1. free-standing (001) slab of polar orthorhombic (Pca21) ZrO2 with 6 cation layers, polar axis along c, 1×2 supercell (53 Å²) with 2 OH⁻ adsorbed on the positive surface and 2 H⁺ on the negative surface, 2 Lu substituting for Zr and 1 oxygen vacancy, dopants in the outermost cation layer of the negative polar surface: one-shot HSE06 on r2SCAN+rVV10 orbitals and geometries (remark: the same calculation in r2SCAN+rVV10 missed its lab check; the doped film is only metastable with the dopants in the middle; includes a rearrangement of a face with the dopants in the middle) segregation energy from the film's middle (negative if favorable) -0.141 eV per Lu